DFT results

PBEsol run on γ-Nb4N3 (I4/mmm), -3.6% biaxial strain in the (001) plane finished: density of states N(E) averaged over approximately E_F ± 0.2 eV = 0.388 states/eV per atom, energy relative to the unstrained structure = 79.11 meV atom⁻¹, average in-plane stress (σ_xx + σ_yy)/2 (tensile > 0) = -32.72 GPa